rhombohedral Tl$_{3}$AsSe$_{3}$ (11$\bar{2}$3) in #160
functional: r2SCAN
surface formation energy: 0.16 J m-2

CuMgP2O7 in P-1, (001) surface
functional: r²SCAN+U+rVV10
surface formation energy: 0.94 J m-2

tetragonal SrCa$_{7}$Ti$_{8}$O$_{24}$ (211) in #119
functional: r2SCAN
surface formation energy: 1.23 J m-2

CsEuAsS3(111) surface in P2_1/c, No. 14
functional: r²SCAN+rVV10
surface formation energy: 0.39 J m-2

rhombohedral NaOCN (02$\bar{2}$1) in #160
functional: r2SCAN
surface formation energy: 0.33 J m-2

rhombohedral Hf$_{3}$ZrC$_{2}$ (01$\bar{1}$5) in #166
functional: r2SCAN
surface formation energy: 2.08 J m-2

cubic Ba$_{2}$CaWO$_{6}$ (111)
functional: r2SCAN
surface formation energy: 1.18 J m-2

tetragonal Ag$_{2}$MgGeS$_{4}$ (101) in #82
functional: r2SCAN
remark: may be polar
surface formation energy: 0.50 J m-2

rhombohedral Fe$_{3}$Pb$_{2}$ (0001) in #166
functional: r2SCAN
remark: perhaps lowered by a distortion
surface formation energy: 0.64 J m-2

orthorhombic HgZn$_{4}$TeSe$_{4}$ (152) in #44
functional: r2SCAN
surface formation energy: 0.31 J m-2

hexagonal RbCo$_{2}$Al$_{9}$ (10$\bar{1}$0) in #191, without spin polarization
functional: r2SCAN
surface formation energy: 1.17 J m-2

tetragonal HgCd$_{4}$Te$_{5}$ (312) in #82
functional: r²SCAN+rVV10
surface formation energy: 0.35 J m-2

monoclinic Ti$_{3}$Pd$_{7}$ (40$\bar{1}$) in #12
functional: r2SCAN
surface formation energy: 2.01 J m-2

orthorhombic CrO$_{2}$ (102) in #62
functional: r²SCAN+U+rVV10
surface formation energy: 1.02 J m-2

double perovskite Ba2MgWO6 in Fm-3m, (111) surface
functional: r2SCAN
surface formation energy: 1.24 J m-2

SrZnIn3 in I4mm, (100) surface
functional: r2SCAN
surface formation energy: 0.70 J m-2